Calculated properties

## BiNiZr (Cmcm)
r2SCAN+rVV10 results
formation energy: -0.41 eV/atom

## chalcopyrite AgAlSe2 (I-42d), F on Se's site, in the growth that favours it most
r2SCAN with HSE06 band edges results
formation energy with Fermi level in mid gap: 1.68 eV

## Bi2O6ZnZr (R3), nitrogen-for-oxygen substitution, at (0.1, 0.73, 0.28) on the 9b Wyckoff position
r2SCAN with HSE06 band edges results
zero phonon line (electron capture at charge 0): 2.83 eV
relaxation energy (electron capture at charge 0): 0.87 eV
mean phonon energy (electron capture at charge 0): 45 meV
lower bound on the Huang Rhys factor (electron capture at charge 0): 19.2
classical barrier to nonradiative capture (electron capture at charge 0): 1.11 eV
emission peak if radiative (electron capture at charge 0): 1.96 eV

## CaO3V(110) surface (C2/m), terminated by a half layer of O, with Ca beneath and, on the other side, terminated by a half layer of O, with V beneath
r²SCAN results
mean surface energy: 1.28 J/m²
mean tensile surface stress averaged over directions: -1.7 N/m

## WMoS4 (Cmm2), Re on Mo's site
r2SCAN+rVV10 with HSE06 band edges results
transition level above valence band (+1/0): 1.27 eV
transition level below conduction band (+1/0): 0.27 eV

## RbVO2(SeO4)·3H2O(100) surface (P2_1), H-terminated, with O and O beneath, from the bulk band edges
HSE06 results
ionization potential: 8.11 eV

## AgH4Te (C2/m)
r2SCAN+rVV10 results
exfoliation energy without relaxing the layer: 10.7 meV/Å²
layer spacing in the crystal: 6.78 Å
shortest contact between layers: 2.46 Å

## C9H10AgNO3(001) surface (P2_1), terminated by 2 H, with O beneath, from the bulk band edges
HSE06 results
electron affinity: 1.40 eV

## AgAuBa4O6 (Cmcm), vacancy on the barium sublattice, crystallographic site 8e, x/a = 0.35, y/b = 0, z/c = 0
HSE06 results
remark: further charges may be stable
transition level above valence band (-1/-2): 0.43 eV
transition level below conduction band (-1/-2): 2.63 eV

## B3 BeTe, lithium interstitial, at the defect's most favorable μ limit
r2SCAN with HSE06 band edges results
formation energy with Fermi level in mid gap: 1.31 eV

## SSc6Se5(010) surface (C2/m), terminated by 2 Se, with 2 Sc beneath
r²SCAN results
outer atoms move out from slab middle (Se): 0.08 Å

## wurtzite AlN (P63mc), Ga on Al's site next to Ge on Al's site
PBE0 results
transition level above valence band (+1/-1): 5.15 eV

## Ag2TeS3 (Cc), P on S's site, site 4a at 0.28 0.13 0.64
r2SCAN with HSE06 band edges results
transition level above valence band (+2/+1): 0.28 eV
transition level below conduction band (+2/+1): 1.99 eV
transition level above valence band (+1/-1): 0.78 eV
transition level below conduction band (+1/-1): 1.49 eV

## α-BLi3O3, cerium-for-lithium substitution, crystallographic site 4e, x/a = 0.01, y/b = 0.23, z/c = 0.48
r2SCAN with HSE06 band edges results
remark: further charges may be stable
unpaired electrons (charge +3): 0.00
unpaired electrons (charge +2): 1
unpaired electrons (charge +1): 2
unpaired electrons (charge 0): 1
unpaired electrons (charge -2): 1

## Mn0.067Al0.933Sb (F-43m), random substitutional alloy
r2SCAN+rVV10 results
mean sizes of spin moments in atomic spheres (Mn): 4.13 μB

## 3C-CSi (F-43m), vanadium-for-silicon substitution
HSE06 results
remark: further charges may be stable
emission width at 300 K (hole capture at charge 0): 0.43 eV

## monoclinic Ga2O3, carbon-for-oxygen substitution adjacent to the hydrogen interstitial
PBE0 results
remark: the host may rearrange around C_O(+2)
binding energy (positive if they attract) (C_O(+2) + H_i(+1) → C_O–H_i(+3)): 0.21 eV

## ordered Mg0.75Zn0.25Te (P-43m), holmium-for-zinc substitution, at the defect's most favorable μ limit
r2SCAN+rVV10 with HSE06 band edges results
formation energy with Fermi level at valence band top (charge +1): -0.40 eV
formation energy with Fermi level at valence band top (charge 0): 2.30 eV
formation energy with Fermi level at valence band top (charge -1): 5.17 eV

## Er3CuSnS7 (P63), Zr on Er's site, in the growth that favours it most
r2SCAN with HSE06 band edges results
formation energy with Fermi level in mid gap: 0.68 eV

## Br9Cs3Nb2(0001) surface (P6_3/mmc), Cs-terminated, with 3 Br beneath
r2SCAN+rVV10 results
surface energy: 0.18 J/m2

## AuBiPd2(100) surface (Fm-3m), terminated by a half layer of AuBi, with 2 Pd beneath
r²SCAN results
tensile surface stress averaged over directions: 0.5 N/m

## Si0.025Hf0.975O2 (P2_1/c), random substitutional alloy
r²SCAN results
volume: 11.5 Å³/atom

## As2CaCu2Sr(0001) surface (P-3m1), terminated by a half layer of Ca, with CuAs beneath
r²SCAN results
remark: The ionisation energy lies outside the usual range, so it may be wrong
surface energy: 1.09 J/m2

## Nd3MnAlS7 (P63), (10-10) surface, ending in half a plane of Mn over 2 S, from the bulk band edges
HSE06 results
remark: 4f levels left out
ionization potential: 5.45 eV

## BaMo4O16P2 (I-42m), chlorine-for-oxygen substitution, 8i site at (0.14, 0.14, 0.22)
r2SCAN with HSE06 band edges results
remark: further charges may be stable
zero phonon line (electron capture at charge +1): 2.02 eV
relaxation energy (electron capture at charge +1): 0.68 eV
mean phonon energy (electron capture at charge +1): 81 meV
lower bound on the Huang Rhys factor (electron capture at charge +1): 8.5
classical barrier to nonradiative capture (electron capture at charge +1): 0.66 eV
emission peak if radiative (electron capture at charge +1): 1.34 eV

## zinc-blende GaP, sulfur-for-phosphorus substitution adjacent to a vacancy on the phosphorus sublattice
HSE06 results
remark: S_P–v_P(-1) can rearrange into a lower defect; the host may rearrange around S_P–v_P(-1); S_P–v_P(-2) can rearrange into a lower defect; S_P–v_P can rearrange into a lower defect
transition level above valence band (-1/-2): 2.09 eV
transition level below conduction band (-1/-2): 0.15 eV

## Al2Si2O7 (C2/c), Si on Al's site
r2SCAN with HSE06 band edges results
transition level above valence band (-2/-3): 6.95 eV
transition level below conduction band (-2/-3): 0.23 eV

## AsBePSi (I2_12_12_1), aluminum-for-beryllium substitution, at the defect's most favorable μ limit
r2SCAN with HSE06 band edges results
formation energy with Fermi level in mid gap: 0.36 eV

## zinc-blende CdTe (F-43m), copper-for-cadmium substitution
r2SCAN+rVV10 with HSE06 band edges results
remark: further charges may be stable
unpaired electrons (charge 0): 1
unpaired electrons (charge -1): 0.00

## alpha-Ge, sulfur on a lattice site adjacent to the fluorine interstitial
HSE06 results
remark: a level of S_Ge–F_i(0) may be missing
metastable transition level above valence band (0/-1): 0.44 eV
metastable transition level below conduction band (0/-1): 0.30 eV

## rutile O2Ti, rhodium-for-titanium substitution
r2SCAN with HSE06 band edges results
remark: further charges may be stable
emission width at 300 K (electron capture at charge 0): 0.50 eV

## CuN3 (I41/amd), (110) surface, ending in N over CuN, from the bulk band edges
r2SCAN+rVV10 results
electron affinity: 3.65 eV